First-principles data

Formula; Symmetry; Theory; Result
Pt₈Ti₂Ge; Immm; r²SCAN; "Ge quadrupolar coupling magnitude 51.6 MHz; maximum germanium nuclear quadrupole resonance (NQR) frequency 8.45 MHz"
BaLaAuTeSe2; Cmcm; r2SCAN+rVV10; "La quadrupolar coupling magnitude 18.3 MHz; maximum lanthanum nuclear quadrupole resonance (NQR) frequency 3.78 MHz; Vzz(Te) -24.1 ×10²¹ V/m²; EFG asymmetry parameter η at the Te site 0.40; Vzz(Se) 20.4 ×10²¹ V/m²; EFG asymmetry parameter η at the Se site 0.07"
RbKReH9; Pnma; r²SCAN; "K quadrupolar coupling magnitude 0.489 MHz; maximum potassium nuclear quadrupole resonance (NQR) frequency 0.244 MHz; Vzz(Re) -3.05 ×10²¹ V/m²; EFG asymmetry parameter η at the Re site 0.41; Re quadrupolar coupling magnitude 143 MHz; maximum rhenium nuclear quadrupole resonance (NQR) frequency 41.6 MHz"
Li₂CoCO₇S; P2₁/m; r2SCAN+U; "S quadrupolar coupling magnitude 0.681 MHz; maximum sulfur nuclear quadrupole resonance (NQR) frequency 0.341 MHz"
layered double perovskite MnBi₂Cs₄Cl₁₂; -; r2SCAN+U+rVV10; "Mn quadrupolar coupling magnitude 0.488 MHz; maximum manganese nuclear quadrupole resonance (NQR) frequency 0.146 MHz"
Cs₃B₆H₁₂Se₄Br; P6₃mc; r²SCAN; "Br quadrupolar coupling magnitude 0.415 MHz; maximum bromine nuclear quadrupole resonance (NQR) frequency 0.207 MHz"
Zn₁₁ScGe; C2/m; r²SCAN; "Ge quadrupolar coupling magnitude 10.1 MHz; maximum germanium nuclear quadrupole resonance (NQR) frequency 1.65 MHz"
In₂HgIBr; C2/m; r2SCAN+rVV10; "Br quadrupolar coupling magnitude 113 MHz; maximum bromine nuclear quadrupole resonance (NQR) frequency 63.3 MHz"
ZnCa₂As₂; Ibam; r²SCAN; "Zn quadrupolar coupling magnitude 2.98 MHz; maximum zinc nuclear quadrupole resonance (NQR) frequency 0.848 MHz; Vzz(As) -8.76 ×10²¹ V/m²; EFG asymmetry parameter η at the As site 0.56; As quadrupolar coupling magnitude 65.9 MHz; maximum arsenic nuclear quadrupole resonance (NQR) frequency 34.6 MHz"
Al₂GaPt₉; P4/mmm; r²SCAN; "Al quadrupolar coupling magnitude 0.342 MHz; maximum aluminum nuclear quadrupole resonance (NQR) frequency 0.102 MHz"
Al₃O₃N; R-3m; r²SCAN; "N quadrupolar coupling magnitude 0.709 MHz; maximum nitrogen nuclear quadrupole resonance (NQR) frequency 0.531 MHz"
AlMn₂Si; Pmmm; r²SCAN; "Al quadrupolar coupling magnitude 7.25 MHz; maximum aluminum nuclear quadrupole resonance (NQR) frequency 2.10 MHz; Vzz(Si) 2.76 ×10²¹ V/m²; EFG asymmetry parameter η at the Si site 0.88"
AlFeRh₂; P4/mmm; r²SCAN; "Al quadrupolar coupling magnitude 1.51 MHz; maximum aluminum nuclear quadrupole resonance (NQR) frequency 0.453 MHz"
InRh₅Ca₂Si₂; P4/mbm; r²SCAN; "In quadrupolar coupling magnitude 155 MHz; maximum indium nuclear quadrupole resonance (NQR) frequency 25.8 MHz; Vzz(Si) -1.43 ×10²¹ V/m²; EFG asymmetry parameter η at the Si site 0.89"
Sn₂Ga₃RhY₃; P-62m; r²SCAN; "Ga quadrupolar coupling magnitude 38.6 MHz; maximum gallium nuclear quadrupole resonance (NQR) frequency 19.3 MHz; Vzz(Sn) -17.5 ×10²¹ V/m²; EFG asymmetry parameter η at the Sn site 0.00"
Y₃SbS; Pnma; r2SCAN+rVV10; "S quadrupolar coupling magnitude 3.03 MHz; maximum sulfur nuclear quadrupole resonance (NQR) frequency 1.59 MHz"
NiTiAs₂; Pnma; r²SCAN; "Ni quadrupolar coupling magnitude 9.78 MHz; maximum nickel nuclear quadrupole resonance (NQR) frequency 5.42 MHz"
RbKZn2Cl6; C2/c; r2SCAN+rVV10; "K quadrupolar coupling magnitude 1.35 MHz; maximum potassium nuclear quadrupole resonance (NQR) frequency 0.767 MHz; Vzz(Zn) 6.44 ×10²¹ V/m²; EFG asymmetry parameter η at the Zn site 0.11; Zn quadrupolar coupling magnitude 19.0 MHz; maximum zinc nuclear quadrupole resonance (NQR) frequency 5.69 MHz"
VAl₂Sr₃O₉; P-3m1; r²SCAN; "V quadrupolar coupling magnitude 0.102 MHz; maximum vanadium nuclear quadrupole resonance (NQR) frequency 0.022 MHz"
BaMnSe2; P21/c; r2SCAN+rVV10; "Mn quadrupolar coupling magnitude 27.7 MHz; maximum manganese nuclear quadrupole resonance (NQR) frequency 7.48 MHz"
LuGaO3; P63/mmc; r²SCAN; "Ga quadrupolar coupling magnitude 37.8 MHz; maximum gallium nuclear quadrupole resonance (NQR) frequency 18.9 MHz"
CuLaCsO₃; C2/m; r2SCAN+U; "La quadrupolar coupling magnitude 40.1 MHz; maximum lanthanum nuclear quadrupole resonance (NQR) frequency 8.57 MHz; Vzz(Cu) 2.39 ×10²¹ V/m²; EFG asymmetry parameter η at the Cu site 0.05; Cu quadrupolar coupling magnitude 12.7 MHz; maximum copper nuclear quadrupole resonance (NQR) frequency 6.36 MHz"
AlSr₃Na₃Sb₄; P6₃mc; r2SCAN+rVV10; "Sr quadrupolar coupling magnitude 15.7 MHz; maximum strontium nuclear quadrupole resonance (NQR) frequency 2.39 MHz; Vzz(Al) 1.11 ×10²¹ V/m²; EFG asymmetry parameter η at the Al site 0.00; Al quadrupolar coupling magnitude 3.94 MHz; maximum aluminum nuclear quadrupole resonance (NQR) frequency 1.18 MHz"
CaCoPN; P4/nmm; r²SCAN; "Co quadrupolar coupling magnitude 25.3 MHz; maximum cobalt nuclear quadrupole resonance (NQR) frequency 5.42 MHz; Vzz(P) -0.93 ×10²¹ V/m²; EFG asymmetry parameter η at the P site 0.00; Vzz(N) 1.59 ×10²¹ V/m²; EFG asymmetry parameter η at the N site 0.00"